Relaxed structures from a DFT study of the reaction SiH4* + I* → SiH3* + HI* on Si-terminated TaSi2(10-12) precovered with 6.5 I per nm²

They can include metastable forms and reference structures, such as a clean host or a free molecule. Learned potentials proposed many of the starting structures, and made any amorphous part.

A slab (I10Si60Ta27), relaxed in rev-vdW-DF2 with the first 45 atoms held:
97
Lattice="14.3049 0 0 -4.6427 10.6756 0 0 0 25" pbc="T T F"
Si 10.787 1.638 6
Si 6.519 2.264 6.038
Si -0.298 5.197 6
Si 9.74 5.822 6.038
Si 2.923 8.755 6
Si -1.344 9.381 6.038
Si 13.721 0.529 6.488
Si 2.636 4.087 6.488
Si 5.857 7.646 6.488
Ta 8.317 0.564 6.88
Si 4.068 1.101 6.86
Ta 11.538 4.123 6.88
Si 7.289 4.66 6.86
Ta 0.454 7.681 6.88
Si 10.509 8.218 6.86
Ta 0.257 3.004 7.31
Ta 3.478 6.563 7.31
Ta 6.698 10.121 7.31
Ta 1.67 0.107 7.74
Ta 4.891 3.665 7.74
Ta 8.112 7.224 7.74
Si 9.069 3.049 7.759
Si -2.015 6.607 7.759
Si 1.205 10.166 7.759
Si 12.182 1.921 8.132
Si 1.098 5.48 8.132
Si 4.319 9.038 8.132
Si 6.761 2.045 8.581
Si 2.493 2.671 8.62
Si 9.981 5.604 8.581
Si 5.714 6.229 8.62
Si -1.103 9.162 8.581
Si 8.935 9.788 8.62
Si 9.695 0.936 9.069
Si -1.389 4.494 9.069
Si 1.831 8.053 9.069
Si 0.042 1.508 9.442
Si 3.263 5.067 9.442
Si 6.483 8.625 9.442
Ta 4.291 0.971 9.461
Ta 7.512 4.53 9.461
Ta 10.733 8.088 9.461
Ta 10.536 3.411 9.891
Ta -0.548 6.97 9.891
Ta 2.672 10.528 9.891
Ta 11.959 0.517 10.287
Si 5.043 3.467 10.337
Ta 0.867 4.074 10.264
Si 8.256 6.993 10.321
Ta 4.086 7.655 10.339
Si -2.808 10.565 10.311
Si 8.182 2.304 10.714
Si 11.388 5.883 10.701
Si 0.254 9.448 10.672
Si 12.788 3.085 11.135
Si 4.95 10.258 11.102
Si 2.687 2.456 11.233
Si 1.706 6.643 11.209
Si 9.148 9.557 11.198
Si 5.843 6.008 11.281
Si -2.207 8.471 11.734
Si 5.703 1.35 11.764
Si 8.919 4.899 11.752
Ta 6.764 8.575 11.947
Ta 0.263 1.415 11.964
Ta 3.428 4.953 12.019
Si 2.362 8.993 12.002
Si 10.451 1.886 12.093
Si -0.713 5.42 12.143
Ta 3.313 0.252 12.41
Ta 6.579 3.769 12.413
Ta 9.75 7.356 12.404
Ta 11.189 4.367 12.842
Ta 0.016 7.969 12.809
Si 12.284 0.406 12.886
Ta 8.019 0.75 12.861
Si 1.073 3.8 12.874
Si 4.458 8.575 12.96
Si 4.213 2.806 13.146
Si 7.41 6.355 13.1
Si -3.695 9.919 13.128
Si 8.9 3.077 13.496
Si -2.289 6.704 13.51
Si 0.96 10.245 13.506
Si 13.079 2.756 13.731
Si 1.301 5.972 13.829
Si 5.62 10.409 13.977
I 3.856 6.58 14.532
I 3.16 1.514 15.119
I 9.435 8.655 15.066
I 6.756 4.86 15.188
I 6.927 0.376 15.549
I -1.183 7.943 15.497
I 10.29 3.868 15.578
I 13.46 1.789 16.084
I 1.099 5.043 16.255
I 5.857 9.675 16.383
